Compound; Symmetry; System; Theory; Remark; Result; measured
4H-GeC; P63mc; -; r2SCAN+D3(BJ)-ATM; -; static permittivity 10.5; -
SrPb2Br6; R-3m; -; rVV10; -; "hole mass (harmonic mean over directions) 1.968 m_e; shear modulus (Hill average) 7.74 GPa; Young's modulus (Hill average) 20.37 GPa; elastic constant C11 33.87 GPa; elastic constant C12 13.85 GPa"; -
NaCl-type neptunium phosphide; -; -; PBEsol; -; "elastic constant C12 13.20 GPa; elastic constant C44 7.38 GPa; largest spin moment on one atom 3.127 μB; Poisson's ratio (Hill average) 0.347"; ordered moment = 1.8 μB (NaCl type, for Np, smaller of two moments in 3+3- structure)
scandium sesquioxide (Sc2O3); P6_3mc; at 12 GPa; B1WC; -; "onset of strong absorption (10 per μm) 3.668 eV; reflectance at 589 nm 14.97 %; refractive index at 589 nm 2.263; extinction coefficient at 589 nm 0.000; refractive index at 193 nm 2.843; extinction coefficient at 193 nm 0.618"; Sc2O3 (cubic, Ia-3) at ambient pressure: refractive index = 1.964
Fe7Ni5; Pmm2; -; PBEsol; -; calculated band gap 0.00 eV; -
MgPb3S4; C2/m; -; r2SCAN; -; energy of formation -0.88 eV/atom; -
Ti2CrGa2; P4/mbm; -; PET-OMat-S (machine-learned potential); -; energy of formation -0.24 eV/atom; -
Sn2SeTe; P2_1/m; -; rev-vdW-DF2; -; volume 30.0 Å³/atom; -
SnPb3SSe3; I4mm; -; MACE-MPA-0 (machine-learned potential); -; volume 29.2 Å³/atom; -
Sr3WO6; Fm-3m; -; PBEsol; doubtful; hole mass (harmonic mean over directions) 1.714 m_e; -
Au4In3Sn3Sb2; R3m; (0001) plane strained biaxially by +1%; r2SCAN+SOC; -; density of states within about 0.4 eV of the Fermi level 0.407 states/eV per atom; -
Cs5KBi2; P-6m2; -; r2SCAN; -; energy of formation -0.50 eV/atom; -
C26H10N4; P-1; at 4 GPa; r2SCAN50; doubtful: the k-mesh, or the interpolation on it, may be too coarse; calculated smallest direct gap 2.412 eV; -
ScGeBiTe4; -; 2D sheet, biaxial strain ε_∥ = +3%; vdW-DF2; doubtful; ionization energy 6.20 eV; -
MgVRh2; Fm-3m; -; PET-OMat-S (machine-learned potential); -; "shear modulus (Hill average) 49.44 GPa; Young's modulus (Hill average) 135.5 GPa; elastic constant C11 210.4 GPa; elastic constant C12 156.8 GPa; elastic constant C44 74.47 GPa; Poisson's ratio (Hill average) 0.371"; -
Cu4ScInAl2S4Se4; C2; (100) plane strained biaxially by -1%; CHGNet 0.3.0 (machine-learned potential); -; "energy relative to the unstrained cell 0.531 meV/atom; mean in-plane stress, positive in tension -0.380 GPa"; -
C3H3BrO2; Cmc2_1; -; PBEsol+D4; doubtful; hole mass (harmonic mean over directions) 5.803 m_e; -
HfInTe2; R-3m; -; PET-OMat-S (machine-learned potential); without LO-TO splitting; top optical phonon 191 cm-1; -
Cs2InCrCl6; Fm-3m; -; PBEsol; "not the ground state; without LO-TO splitting"; top optical phonon 284 cm-1; -
LaCoGe; P4/nmm; (001) plane strained biaxially by -1.5%; LDA; -; net moment 0.11 μB/atom; -
Al5Ga3As6Sb2; Cm; -; PET-OMAD-S (machine-learned potential); -; energy of formation -0.29 eV/atom; -
PtAlIn; P4/nmm; -; vdW-DF-cx; -; density of states within about 0.2 eV of the Fermi level 0.381 states/eV per atom; -
La2CAt2; P-3m1; -; r2SCAN+D3(BJ); -; hole mass (harmonic mean over directions) 1.571 m_e; -
Co2NiGa; P4/mmm; on the lattice of Pt2NiGa; MS-B86bl; -; "density of states within about 0.2 eV of the Fermi level 0.674 states/eV per atom; mean Fermi velocity 2.600 10⁵ m/s; spin polarisation near the Fermi level -48.01 %; largest spin moment on one atom 1.695 μB"; -